Simulation summary

formula; functional; remark; thermodynamic threshold energy at 0 K [eV]
dissociative electron attachment to gas-phase GaCl(NH₂)₂ producing GaCl(NH₂)⁻ and NH₂; B2GP-PLYP-D3(BJ)//ωB97X-D3(BJ); not checked against measurements; 1.51